First-principles data

BiThO (space group P4/nmm) by r2SCAN+rVV10 => density 11.37 g/cc, E_compound − E_competing phases 140 meV per atom, cohesive energy per atom 6.25 eV per atom, electronic DOS g(EF) 0.52 per eV per atom
LiAlC (space group P4/nmm) by DFT (r2SCAN) => density 2.34 g/cc, E_compound − E_competing phases 53 meV per atom, cohesive energy per atom 4.44 eV per atom
CuPt2Rh (space group No. 65) by DFT (r2SCAN) => density 16.46 g/cc, E_compound − E_competing phases -4 meV per atom, cohesive energy per atom 5.29 eV per atom, electronic DOS g(EF) 0.81 per eV per atom
Hg4Te2SeS (space group No. 121) by r2SCAN+rVV10 => density 7.85 g/cc, E_compound − E_competing phases 37 meV per atom, cohesive energy per atom 1.89 eV per atom, electronic DOS g(EF) 0.01 per eV per atom
Na2Nb2As2O (space group I4/mmm) by DFT-PBEsol => density 5.05 g/cc, E_compound − E_competing phases 165 meV per atom, electronic DOS g(EF) 0.41 per eV per atom
La3BaSb2Te2 (space group No. 123) by r2SCAN+rVV10 => density 6.03 g/cc, E_compound − E_competing phases 70 meV per atom, cohesive energy per atom 4.90 eV per atom, electronic DOS g(EF) 0.31 per eV per atom
Rh4NbSb (space group No. 139) by DFT (r2SCAN) => density 9.77 g/cc, cohesive energy per atom 5.59 eV per atom, electronic DOS g(EF) 0.575 per eV per atom
Ba5Ti4O11(O2)2 (space group C2/m) by r2SCAN+rVV10 => density 5.79 g/cc, E_compound − E_competing phases 53 meV per atom, cohesive energy per atom 6.19 eV per atom
inverse perovskite SnLa3N by DFT (r2SCAN) => density 6.84 g/cc
InRe3N6 (space group R32) by DFT (r2SCAN) => density 10.57 g/cc, E_compound − E_competing phases 21 meV per atom, cohesive energy per atom 5.46 eV per atom
Hf8N9 (space group No. 71) by DFT (r2SCAN) => density 12.48 g/cc, cohesive energy per atom 7.40 eV per atom, electronic DOS g(EF) 0.212 per eV per atom
beta-tantalum oxynitride by DFT (r2SCAN) => density 10.94 g/cc, E_compound − E_competing phases -55 meV per atom, cohesive energy per atom 7.34 eV per atom